First-principles data

Q: What does ωB97M-V//ωB97X-D3(BJ) give for the gas-phase dissociative ionization e⁻ + SiH(OMe)2 → SiH(OMe) + OCH3⁺ (rearranged) + 2 e⁻ (remark: not checked against measurements)?
A: The 0 K thermochemical limit for the reaction is 10.31 eV.